{"formula": "Np2PaCs2S6", "sg": "#12", "xc": "r2SCAN+rVV10", "nearest neighbours (Pa–S) [Å]": 2.74, "nearest neighbours (Np–S) [Å]": 2.81, "nearest neighbours (Cs–S) [Å]": 3.51}
{"formula": "RhPd2Sn4", "sg": "C2/m", "case": "119Sn Mössbauer spectrum", "xc": "r2SCAN meta-GGA", "mean isomer shift against CaSnO3 or SnO2 [mm/s]": 2.09}
{"formula": "AgScHfS4", "sg": "Imma", "xc": "r2SCAN meta-GGA", "distance to the next valence band [eV]": 0.03}
{"formula": "Mn3O6H", "sg": "#8", "xc": "r2SCAN+U", "magnetisation [T]": 0.50}
{"formula": "Ni2BaGe", "sg": "#59", "xc": "r2SCAN meta-GGA", "energy of formation [eV/atom]": -0.39}
{"formula": "rhombohedral ZrCoF6", "sg": "#148", "xc": "HSE06 hybrid DFT", "sizes of the largest moments within atomic spheres (Co) [μB]": 2.67}
{"formula": "Sn5Ru3Sm2", "sg": "#217", "case": "99Ru Mössbauer spectrum", "xc": "r2SCAN meta-GGA", "isomer shift against Ru metal (Ru) [mm/s]": -0.55, "quadrupole coupling (Ru) [mm/s]": 0.50, "field gradient Vzz (Ru) [×10²¹ V/m²]": 6.45, "field gradient's asymmetry (Ru)": 0.68}
{"formula": "LaGa4Al", "sg": "Cmcm", "xc": "r2SCAN meta-GGA", "resistivity times mean free path along worst axis [×10⁻¹⁶ Ω m²]": 15.7}
{"formula": "C20H26FNO2", "sg": "P1", "xc": "r2SCAN+rVV10", "field gradient Vzz (N) [×10²¹ V/m²]": -8.79, "field gradient's asymmetry (N)": 0.17, "quadrupole coupling size (N) [MHz]": 4.35, "highest NQR line (N) [MHz]": 3.44, "field gradient Vzz (F) [×10²¹ V/m²]": 30.4, "field gradient's asymmetry (F)": 0.03}
{"formula": "Sc5Ge4", "sg": "#12", "xc": "r2SCAN meta-GGA", "electrons per atom (filled shells, Sc 3d)": 1.9, "band centre from the Fermi level (filled shells, Sc 3d) [eV]": -1.75, "electrons per atom (filled shells, Ge 4s)": 1.4, "band centre from the Fermi level (filled shells, Ge 4s) [eV]": -8.90, "electrons per atom (filled shells, Ge 4p)": 3.2, "band centre from the Fermi level (filled shells, Ge 4p) [eV]": -2.89}
{"formula": "Pt3Sr2", "sg": "#64", "xc": "r2SCAN meta-GGA", "nearest neighbours (Pt–Pt) [Å]": 2.67, "nearest neighbours (Sr–Pt) [Å]": 3.15}
{"formula": "VCrB", "sg": "Cmcm", "xc": "r2SCAN meta-GGA", "energy of formation [eV/atom]": -0.53}